optB88-vdW gives a neutral H interstitial in alpha-cristobalite SiO2 (space group P41212) (24-atom cell, Si-rich) (remark: doubtful: it includes the strain energy of another functional's geometry) a defect formation enthalpy ΔH$_f$ of 2.48 eV. MACE-MPA-0 (machine-learned potential) predicts that a neutral Se-on-Zn antisite in pyrite-type ZnSe2 (space group Pa-3) (24-atom cell, Zn-rich) has a defect formation enthalpy ΔH$_f$ of 2.52 eV. TPSS gives neutral V$_\text{N}$ (next to 4 Si) in ordered Ge$_{0.5}$Si$_{2.5}$N$_4$ (space group R-3m, No. 166) (vs. pure elements, 28 atoms/cell) (remark: doubtful: it includes the strain energy of another functional's geometry) a defect formation enthalpy ΔH$_f$ of 5.16 eV. LDA gives neutral V$_\text{O}$ (next to 2 W) in HfWO$_5$ (space group C2, No. 5) (vs. pure elements, 28 atoms/cell) (remark: doubtful: it includes the strain energy of another functional's geometry) a defect formation enthalpy ΔH$_f$ of 6.54 eV. r²SCAN gives neutral H$_\text{i}$ in M'-yttrium tantalate (space group P2/c, No. 13) (vs. pure elements, 24 atoms/cell) (remark: doubtful: it includes the strain energy of another functional's geometry) a defect formation enthalpy ΔH$_f$ of 2.30 eV. GGA-PBE gives neutral Se$_\text{As}$ in LiAsSe$_2$ (space group C2/m, No. 12) (vs. pure elements, 32 atoms/cell) (remark: doubtful: it includes the strain energy of another functional's geometry) a defect formation enthalpy ΔH$_f$ of 0.77 eV. SevenNet-0+D3(BJ) (machine-learned potential) gives a neutral Zn vacancy (site 2 of 4) in MgCdZn4O6 (space group P3m1) (36-atom cell, from the pure elements) a defect formation enthalpy ΔH$_f$ of 5.30 eV. PET-MAD-S 1.6 (machine-learned potential) gives neutral P$_\text{In}$ (site 5 of 5) in ordered InP$_{0.6}$Sb$_{0.4}$ (space group Cm, No. 8) (vs. pure elements, 30 atoms/cell) a defect formation enthalpy ΔH$_f$ of 2.70 eV. GGA-PBEsol predicts that neutral V$_\text{Te}$ in ordered GeS$_{0.5}$Te$_{0.5}$ (space group Cm, No. 8) (biaxial ε$_∥$ = -2% in (100) ({0001} in hexagonal indices), 36 atoms/cell, μ$_i$ from the pure elements) has a defect formation enthalpy ΔH$_f$ of 2.12 eV. SevenNet-l3i5 (machine-learned potential) predicts that neutral V$_\text{In}$ (next to 6 As) in In$_5$GaAs$_6$ (space group Amm2, No. 38) (vs. pure elements, 24 atoms/cell) (remark: doubtful) has a defect formation enthalpy ΔH$_f$ of 0.79 eV. SCAN predicts that neutral V$_\text{Cu}$ in RuCu$_2$Al$_6$ (space group P-3m1, No. 164) (vs. pure elements, 36 atoms/cell) (remark: doubtful: it includes the strain energy of another functional's geometry) has a defect formation enthalpy ΔH$_f$ of 1.36 eV. MACE-MPA-0+D3(BJ) (machine-learned potential) predicts that neutral Nb$_\text{Li}$ (site 2 of 2) in Li$_2$TaNbO$_6$ (space group R3, No. 146) (vs. pure elements, 40 atoms/cell) has a defect formation enthalpy ΔH$_f$ of 2.36 eV.